HSEsol+SOC gives Hf$_2$TaW$_2$N$_5$ (P3m1, #156) a density of electronic states g(E) within roughly 0.2 eV on either side of the Fermi level of 0.243 states/eV per atom.

WC predicts that MgHgS2 (R3m) has an atomic volume of 24.1 Å³/atom.

r²SCAN gives ordered Al$_{0.25}$In$_{0.75}$Te (Pm-3m, #221) a crystallographic density D$_x$ of 6.316 g/cm3, a mean distance to the closest neighbouring atom of 3.072 Å, a unit cell dimension a of 6.143 Å, an average distance from In to its 6 nearest neighbors of 3.072 Å and an average distance from Al to its 6 nearest neighbors of 3.072 Å.

GGA-PBEsol predicts that Mg6PtAg (I4/mmm) has a bulk modulus of 55 GPa.